DFT results

compound & space group & case & theory & remark & E$_{surf}$ [J/m²] \\
\hline
(010) Lu$_{2}$Pt surface & Pnma & thickness t = 6.9 Å & r²SCAN & - & 1.4 \\
(010) lutetium disilicate surface & P2$_{1}$/c & thickness t = 10.6 Å & r2SCAN+rVV10 & - & 1.4 \\
(101) rutile vanadium(IV) oxide surface & - & thickness t = 9.5 Å & HSE & doubtful: it includes the strain energy of another functional's geometry & 0.9 \\
(100) In$_{2}$Rh$_{2}$Sn surface & P4/mbm & thickness t = 10.6 Å & MACE-MPA-0 (machine-learned potential) & - & 0.8 \\
Cu7Al6 & R-3m & (10-11) surface, 12.4 Å film & r²SCAN & - & 1.3 \\
Mg8Bi & I4/mmm & (001) surface, 8.9 Å film & GGA-PBEsol & - & 0.7 \\
BeCdSSe & P3m1 & (11-20) surface, 9.5 Å film & PET-OMAD-S (machine-learned potential) & - & 0.0 \\
Ca3Pd4Sn2 & C2/m & (010) surface, 6.8 Å film & HISS & doubtful: it includes the strain energy of another functional's geometry & 1.0 \\
V4AuC2S & P-6m2 & (11-20) surface, 4.5 Å film & r²SCAN & - & 2.2 \\
(010) orthorhombic CKNS surface & - & thickness t = 6.6 Å & GGA-PBEsol & - & 0.2 \\
(11$\bar{2}$0) AlCoCu$_{5}$ surface & R3m & thickness t = 5.1 Å & r2SCAN+rVV10 & doubtful: it includes the strain energy of another functional's geometry & 1.9 \\
(110) AlAu$_{5}$Zn$_{4}$ surface & P4/mmm & thickness t = 4.5 Å & PET-MAD-S 1.6 (machine-learned potential) & - & 0.8 \\
LaAlSi2 & P-3m1 & (11-20) surface, 10.4 Å film & BEEF-vdW & doubtful: it includes the strain energy of another functional's geometry & 1.0 \\
(110) Al$_{4}$Co$_{3}$Mn surface & P4/mmm & thickness t = 10.0 Å & GGA-PBEsol & - & 2.3 \\
(110) CoIr$_{3}$Si$_{2}$ surface & Pmc2$_{1}$ & thickness t = 3.5 Å & r²SCAN & doubtful: it includes the strain energy of another functional's geometry & 2.3 \\
Fe3Ni & R-3m & (0001) surface, 5.7 Å film & DFT-LDA & doubtful: it includes the strain energy of another functional's geometry & 3.4 \\
MgZrO3 & R-3 & (11-20) surface, 8.0 Å film & MACE-MPA-0 (machine-learned potential) & - & 1.3 \\
(10$\bar{1}$0) AlMgY surface & P6$_{3}$/mmc & thickness t = 17.4 Å & r2SCAN+SOC & doubtful: it includes the strain energy of another functional's geometry & 1.5 \\
(101) ordered Hf$_{0.5}$Ti$_{1.5}$Mn surface & P4/mmm & thickness t = 8.6 Å & r²SCAN & doubtful & 1.6 \\
(110) Cl$_{6}$Cs$_{2}$NaTi surface & Fm$\bar{3}$m & thickness t = 14.6 Å & GGA-PBEsol & - & 0.2 \\
(010) N$_{3}$VZr$_{2}$ surface & Immm & thickness t = 8.9 Å & MACE-MPA-0 (machine-learned potential) & - & 1.3 \\
(11$\bar{2}$0) Al$_{2}$As$_{5}$BGa$_{2}$ surface & R3m & thickness t = 5.8 Å & HSE & - & 0.6 \\
(110) Ir$_{4}$Sc$_{3}$Ti surface & P4/mmm & thickness t = 10.9 Å & r2SCAN+SOC & doubtful: it includes the strain energy of another functional's geometry & 2.0 \\
Fe4Ni & R-3m & (10-11) surface, 8.4 Å film & r²SCAN & - & 2.4 \\